Simulation summary

aqueous-phase reaction between H2O2 and Ge(OH)3(GeH3) forming H2O and Ge(OH)3(OGeH3), solutes in molecular (undissociated) form, 1 M in pure water, implicit solvation only by LC-ωPBE-D3(BJ)/SMD//B3LYP-D4 (remark: checked against only a few measurements) => Gibbs energy of reaction at 25 °C -365.0 kJ/mol